First-principles data

## zinc-blende InAs, substitutional cadmium on the indium site (Cd_In)
r2SCAN+rVV10 results
nearest-neighbor Cd-As distance (charge state -1): 2.61 Å
distance of the Cd atom from the lattice site, charge -1: 0.00 Å